DFT results

* ordered Ge0.5Si2.5C (R3m), under biaxial strain of -1% in the (0001) plane: PET-OMat-S (machine-learned potential) V/N 15 A^3/atom
* B2AlN3 (R3): DFT-PBE V/N 8 A^3/atom